reaction of H2O with SiH2(OH)(SiH2SiH3) in water to give SiH2(OH)2 and Si2H6, 1 M undissociated species in pure water, implicit solvent only / ωB97M-V/SMD//B3LYP-D4 (remark: checked against only a few measurements) / Δ_rG(25 °C) -115.2 kJ mol⁻¹ / E_el(products) − E_el(reactants) -98.8 kJ mol⁻¹
amorphous InGaZnO4 of low density (5.53 g/cm³), In atom (neighbours O at 2.07, 2.13, 2.13, 2.14 and 2.20 Å; nearest metal In at 3.21 Å; 2.72 Å from the defect) at an O vacancy holding one H (charge 0; as H on metal; the missing O was bonded to 4 In; nearest metals In at 2.1 Å, In at 2.2 Å, In at 2.6 Å, In at 2.7 Å and Ga at 3.6 Å) / r2SCAN meta-GGA (remark: not checked against measurements; a learned potential made the glass; this method's Ga and In couplings were 30 to 70% too small in two measured radicals; the isotropic part lacks core polarization; this form is never the stable one in HSE06) / a_iso(¹¹⁵In) -16.2 MHz / smallest-magnitude principal value of the ¹¹⁵In hyperfine tensor -15.8 MHz / ¹¹⁵In hyperfine interaction along the principal axis of second-strongest coupling -16.2 MHz / ¹¹⁵In A-tensor principal value (largest by absolute value) -16.6 MHz
the fourth transition state in the aqueous cleavage of the Zr-O bond of Zr(OH)3-OZr(OH)3 (a cluster model of ZrO2) by HF2⁻ with NH4⁺, 3 further explicit waters, etchant at 1 mol/L, its parts already together, a path on which the metal first binds the new group; at this point: Zr-O breaks / B3LYP-D4/C-PCM / internuclear distance of the scissile Zr–O bond to the leaving group 3.286 angstrom / unsigned wavenumber of the imaginary mode 109 cm⁻¹
amorphous Ga2O3, O atom (bonded to 3 Ga; 3.04 Å from the defect) at an O vacancy (charge 0; the missing O was bonded to 3 Ga; nearest metals Ga at 1.5 Å, Ga at 1.7 Å, Ga at 2.0 Å, Ga at 2.8 Å and Ga at 3.1 Å) / HSE06 on r2SCAN geometries (remark: such values missed their lab check; a learned potential made the glass) / C_Q(¹⁷O) 6.27 MHz
binding of C6H5O7³⁻ to [Ca(H2O)8]²⁺ in water to give [Ca(C6H5O7)(H2O)5]⁻ and 3 H2O, ligand, in any protonation state: citrate / PBE0-D3(BJ)/SMD//B3LYP-D4 with 12 explicit outer waters (remark: the same calculation in ωB97M-V/SMD missed its lab check; the method's mean absolute error on like measurements is 2.2 log units) / log10 of the stability constant at 25 °C 11.3
a-InGaZnO (In:Ga:Zn = 1:3:2), O atom (bonded to 2 In, 1 Ga and 1 Zn; 3.16 Å from the defect) at interstitial H (charge -1; as H on metal; nearest metals In at 1.7 Å, Zn at 1.9 Å, Ga at 2.3 Å, Ga at 2.9 Å and In at 3.3 Å) / HSE06 on r2SCAN geometries (remark: such values missed their lab check; a learned potential made the glass; usually not the lowest form at this charge) / C_Q(¹⁷O) 1.80 MHz
SiOCN (amorphous, 11 at% H, model formula Si40O40N18C10H14), reaction Si-O + NH3 → Si-NH2 + H-O of one molecule with one Si-O bond, at one 1.63 Å bond picked as typical, with the attacked Si bonded to 1 O, 2 N and 1 C, and the leaving O to 2 Si at an angle of 114° to the bond, in the product / r2SCAN+rVV10 (remark: the glass is a bond-switching model) / QTAIM charge of the attacked Si center 3.03 e / net Bader charge on the departing O -1.48 e / Bader charge of the molecule-derived N -1.69 e / q_Bader(transferred H) 0.65 e
gas-phase dissociative electron attachment e⁻ + V(NEtMe) → V + NEtMe⁻ / B2GP-PLYP-D3(BJ)//ωB97X-D3(BJ) (remark: not checked against measurements; a ground state's spin is unsure) / 0 K thermochemical limit for the reaction 2.20 eV